GaTe, sheet
functional: HSE06@PBE
electron affinity χ: 3.5 eV

GeSSe, nanosheet, both in-plane lattice constants changed by +1.5%
functional: LDA
remark: doubtful
electron affinity χ: 6.1 eV

Sn₃S₂Se₄, nanosheet
functional: r2SCAN
remark: doubtful
electron affinity χ: 5.1 eV

ZrSSe, sheet
functional: PBE
electron affinity χ: 5.2 eV